Calculated properties

| Crystal | Symmetry | Case | Method | Result |
|---|---|---|---|---|
| Ag4Zn3Al2 | P-1 | (010) surface, slab: large | DFT (r2SCAN) | adsorption energy of H2O by r2SCAN -0.74 eV; adsorption energy of NH3 by r2SCAN -1.06 eV; adsorption energy of H2O less that of NH3 by r2SCAN 0.319 eV |
| W2AlB2 | P4/mbm | - | DFT (r2SCAN) | adsorption energy of H2O by r2SCAN -0.82 eV; adsorption energy of H2O less that of NH3 by r2SCAN 0.343 eV |
| HfMoSi | Pnma | (210) surface | DFT (r2SCAN) | adsorption energy of H2O by r2SCAN -0.96 eV; adsorption energy of NH3 by r2SCAN -1.26 eV; adsorption energy of H2O less that of NH3 by r2SCAN 0.295 eV |
| Ca2Cu3 | Cmce | (010) surface | DFT (r2SCAN) | adsorption energy of H2O by r2SCAN -0.85 eV; adsorption energy of NH3 by r2SCAN -0.79 eV; adsorption energy of H2O less that of NH3 by r2SCAN -0.061 eV |
| Sr3Cu20Sb11 | F-43m | (100) surface, slab: large | DFT (r2SCAN) | adsorption energy of H2O by r2SCAN -0.75 eV; adsorption energy of NH3 by r2SCAN -0.80 eV; adsorption energy of H2O less that of NH3 by r2SCAN 0.047 eV |
| ζ-Fe2N-type ditungsten carbide | - | (111) surface | DFT (r2SCAN) | adsorption energy of H2O by r2SCAN -1.27 eV; adsorption energy of NH3 by r2SCAN -1.60 eV; adsorption energy of H2O less that of NH3 by r2SCAN 0.333 eV |
| LuFe2Co | R-3m | (01-12) surface, slab: large | DFT (r2SCAN) | adsorption energy of H2O by r2SCAN -1.14 eV; adsorption energy of NH3 by r2SCAN -1.23 eV; adsorption energy of H2O less that of NH3 by r2SCAN 0.094 eV |
| indium niobate | C2/m | (001) surface, slab: large | DFT (r2SCAN) | adsorption energy of H2O by r2SCAN -0.64 eV; adsorption energy of NH3 by r2SCAN -0.77 eV; adsorption energy of H2O less that of NH3 by r2SCAN 0.14 eV |
| perovskite-type DyRh3B | - | (111) surface | DFT (r2SCAN) | adsorption energy of H2O by r2SCAN -0.93 eV; adsorption energy of NH3 by r2SCAN -1.08 eV; adsorption energy of H2O less that of NH3 by r2SCAN 0.147 eV |
| Mo3Al2Si4 | C2 | (001) surface | DFT (r2SCAN) | adsorption energy of H2O by r2SCAN -0.73 eV; adsorption energy of NH3 by r2SCAN -1.15 eV; adsorption energy of H2O less that of NH3 by r2SCAN 0.417 eV |
| W2Si | I4/mcm | slab: large | DFT (r2SCAN) | adsorption energy of H2O by r2SCAN -1.05 eV; adsorption energy of NH3 by r2SCAN -1.56 eV; adsorption energy of H2O less that of NH3 by r2SCAN 0.511 eV |
| CuNi2O4 | Fd-3m | (100) surface | DFT (r2SCAN) | adsorption energy of H2O by r2SCAN -0.83 eV; adsorption energy of NH3 by r2SCAN -1.04 eV; adsorption energy of H2O less that of NH3 by r2SCAN 0.206 eV |
| ZrMnIr | Imma | (100) surface, slab: large | DFT (r2SCAN) | adsorption energy of H2O by r2SCAN -1.08 eV; adsorption energy of NH3 by r2SCAN -1.26 eV; adsorption energy of H2O less that of NH3 by r2SCAN 0.178 eV |
| CaRuSi | P4/nmm | (001) surface | DFT (r2SCAN) | adsorption energy of H2O by r2SCAN -0.76 eV; adsorption energy of NH3 by r2SCAN -0.73 eV; adsorption energy of H2O less that of NH3 by r2SCAN -0.027 eV |
| TaRu5Si4 | P4/mmm | (105) surface | DFT (r2SCAN) | adsorption energy of H2O by r2SCAN -1.04 eV; adsorption energy of NH3 by r2SCAN -1.51 eV; adsorption energy of H2O less that of NH3 by r2SCAN 0.461 eV |
| HfTa3Co2 | Fmm2 | - | DFT (r2SCAN) | adsorption energy of H2O by r2SCAN -1.15 eV; adsorption energy of NH3 by r2SCAN -1.46 eV; adsorption energy of H2O less that of NH3 by r2SCAN 0.308 eV |
| TaRu3 | Pm-3m | (111) surface | DFT (r2SCAN) | adsorption energy of H2O by r2SCAN -0.73 eV; adsorption energy of NH3 by r2SCAN -1.07 eV; adsorption energy of H2O less that of NH3 by r2SCAN 0.334 eV |
| Li6MgNi7O16 | P-1 | (115) surface | DFT (r2SCAN) | adsorption energy of H2O by r2SCAN -0.76 eV |
| Cu2AgSn | P63/mmc | (10-12) surface | DFT (r2SCAN) | adsorption energy of H2O by r2SCAN -0.38 eV; adsorption energy of NH3 by r2SCAN -0.60 eV; adsorption energy of H2O less that of NH3 by r2SCAN 0.212 eV |
| BiTiRuO6 | P312 | (11-22) surface | DFT (r2SCAN) | adsorption energy of H2O by r2SCAN -0.96 eV; adsorption energy of NH3 by r2SCAN -1.03 eV; adsorption energy of H2O less that of NH3 by r2SCAN 0.066 eV |
| U2Ru5In | Pbam | (041) surface | DFT (r2SCAN) | adsorption energy of H2O by r2SCAN -0.71 eV; adsorption energy of NH3 by r2SCAN -0.90 eV; adsorption energy of H2O less that of NH3 by r2SCAN 0.192 eV |
| Fe4Ni15As | P4/mmm | (001) surface | DFT (r2SCAN) | adsorption energy of H2O by r2SCAN -0.72 eV |
| Cu3Pb | P63/mmc | (10-10) surface | DFT (r2SCAN) | adsorption energy of H2O by r2SCAN -0.32 eV; adsorption energy of NH3 by r2SCAN -0.57 eV; adsorption energy of H2O less that of NH3 by r2SCAN 0.255 eV |
| epsilon1-copper germanide | Pmmn | (001) surface | DFT (r2SCAN) | adsorption energy of H2O by r2SCAN -0.38 eV; adsorption energy of NH3 by r2SCAN -0.65 eV; adsorption energy of H2O less that of NH3 by r2SCAN 0.269 eV |
| MgNi2Sb | Fm-3m | (110) surface | DFT (r2SCAN) | adsorption energy of H2O by r2SCAN -0.87 eV; adsorption energy of NH3 by r2SCAN -1.01 eV; adsorption energy of H2O less that of NH3 by r2SCAN 0.139 eV |
| lutetium nickelate | Pnma | (111) surface | DFT (r2SCAN) | adsorption energy of H2O by r2SCAN -1.40 eV; adsorption energy of NH3 by r2SCAN -1.42 eV; adsorption energy of H2O less that of NH3 by r2SCAN 0.020 eV |
| Mn4Ni15Ga | P4/mmm | (115) surface | DFT (r2SCAN) | adsorption energy of H2O by r2SCAN -0.53 eV; adsorption energy of NH3 by r2SCAN -0.78 eV; adsorption energy of H2O less that of NH3 by r2SCAN 0.259 eV |
| W2Al | P42/mnm | (001) surface | DFT (r2SCAN) | adsorption energy of H2O by r2SCAN -0.95 eV; adsorption energy of NH3 by r2SCAN -1.35 eV; adsorption energy of H2O less that of NH3 by r2SCAN 0.399 eV |
| orthorhombic nickel germanide | - | (011) surface | DFT (r2SCAN) | adsorption energy of H2O by r2SCAN -0.29 eV; adsorption energy of NH3 by r2SCAN -0.62 eV; adsorption energy of H2O less that of NH3 by r2SCAN 0.332 eV |
| NiPdSi | P-62m | (11-21) surface | DFT (r2SCAN) | adsorption energy of H2O by r2SCAN -0.61 eV |
| MnCu4In | P63mc | (10-10) surface | DFT (r2SCAN) | adsorption energy of H2O by r2SCAN -0.70 eV; adsorption energy of NH3 by r2SCAN -1.00 eV; adsorption energy of H2O less that of NH3 by r2SCAN 0.298 eV |
| MgZn2S3 | Cmc21 | (010) surface | DFT (r2SCAN) | adsorption energy of H2O by r2SCAN -1.29 eV |